Computed values

## LaCu2GaGe (P4/nmm)
r²SCAN+SOC results
remark: doubtful: it includes the strain energy of another functional's geometry
formation energy: -0.57 eV per atom

## ordered In₀.₂Ga₀.₈P₀.₈Sb₀.₂ (#8)
optPBE-vdW results
remark: doubtful: it includes the strain energy of another functional's geometry
formation energy: -0.29 eV per atom

## Ta₂Ni₃ (#129)
PBEsol results
formation energy: -0.31 eV per atom

## AgBi2F8 (C2/m)
LDA results
remark: doubtful: it includes the strain energy of another functional's geometry
formation energy: -2.09 eV per atom

## Y₃PSe₂ (#164)
PET-OMat-S (machine-learned potential) results
formation energy: -1.80 eV per atom

## Na₂LiCa₆N₃Se₃ (#12)
PBEsol results
remark: doubtful: it relaxed to a cell whose proportions differ from the given one's by over 8%
formation energy: -1.15 eV per atom

## ordered Ba₀.₇₅Sr₀.₂₅Se₀.₂₅Te₀.₇₅ (#38)
HSE06 results
formation energy: -2.06 eV per atom

## Ba₂La₂CoTe₂O₁₂ (#148)
r²SCAN+rVV10 results
formation energy: -2.50 eV per atom

## Ta₆TiC₇ (#166)
r2SCAN results
formation energy: -0.80 eV per atom

## SrAu₂Zn₂ (#139)
MACE-MPA-0 (machine-learned potential) results
formation energy: -0.52 eV per atom

## CaScSb (I4/mmm)
r2SCAN results
formation energy: -0.97 eV per atom

## NaBaHgBi (#216)
PBEsol+D3(BJ) results
remark: doubtful: it includes the strain energy of another functional's geometry
formation energy: -0.63 eV per atom

## AcHO₂ (#4)
HSE06 results
formation energy: -2.63 eV per atom

## Pd2Te (I4/mmm)
PET-MAD-S 1.6 (machine-learned potential) results
formation energy: -0.23 eV per atom

## Zr5Fe4Rh (P4/mmm)
r2SCAN results
formation energy: -0.21 eV per atom

## V₂Pt₃Pd (#65)
r2SCAN results
remark: doubtful: it includes the strain energy of another functional's geometry
formation energy: -0.46 eV per atom

## Y₅ScCu₄ (#123)
HSE06 results
remark: doubtful: it includes the strain energy of another functional's geometry
formation energy: -0.18 eV per atom

## YRu₂CP (#63)
PBEsol results
formation energy: -0.74 eV per atom

## TiTa₂Si₂Ge₄ (#5)
PBEsol results
formation energy: -0.46 eV per atom

## ZrAu₂Al₂ (#129)
PET-OMat-S (machine-learned potential) results
formation energy: -0.51 eV per atom

## KRbSn₂O₃ (#166)
PBEsol results
formation energy: -1.49 eV per atom

## ordered Ba₀.₂₅Sr₀.₇₅RhCoSn₂ (#107)
PBEsol results
formation energy: -0.42 eV per atom

## V₃SiC (#62)
rev-vdW-DF2 results
remark: doubtful: it includes the strain energy of another functional's geometry
formation energy: -0.61 eV per atom

## ordered ZnSe₀.₁₂₅Te₀.₈₇₅ (#25)
r2SCAN results
formation energy: -0.59 eV per atom

## ordered Cs₀.₅Rb₁.₅GeCl₃Br (#38)
rSCAN results
remark: doubtful: it includes the strain energy of another functional's geometry
formation energy: -1.63 eV per atom

## Sc₅Si₂Te₂ (#64)
r2SCAN results
formation energy: -1.08 eV per atom

## ordered CaHf₁.₅Zr₀.₅Ir₂ (#21)
WC results
remark: doubtful: it includes the strain energy of another functional's geometry
formation energy: -0.70 eV per atom

## zircon LuVO₄
HSE06 results
formation energy: -3.15 eV per atom

## Ca₂MnBr₆ (#12), two-dimensional (2D) nanosheet, 1 ML
HSE06 results
remark: doubtful: it includes the strain energy of another functional's geometry
formation energy: -1.97 eV per atom

## Na₃Bi (#165)
r²SCAN+D3(BJ)-ATM results
formation energy: -0.52 eV per atom
expt.: Na3Bi (hexagonal, P63/mmc): formation enthalpy = -45.5 kcal/mol (298 K)

## YFe₆Si₆ (#191)
PBEsol results
formation energy: -0.58 eV per atom

## Mg₂Zn₄GeO₈ (#139)
MACE-MPA-0 (machine-learned potential) results
formation energy: -1.91 eV per atom